r2SCAN+rVV10 run on low-cristobalite SiO2(101) carrying 4.9 single (Q³) SiOH groups per 100 Å², reaction O-SiHMe2* + NH3 → O-SiMe2(NH2)* + H2 (co-reactant's ligand exchange; following O-H* + SiH2Me2 → O-SiHMe2* + H2; the grafted Si is bonded to one O of the surface), 1.63 nm² cell finished: vacuum-aligned highest occupied eigenvalue of the initial slab = -7.60 eV, slab ε_LUMO referenced to the vacuum level (before reaction) = -1.40 eV, change in the supercell dipole moment along the outward surface normal from the pre-reaction surface to the TS = 0.47 e Å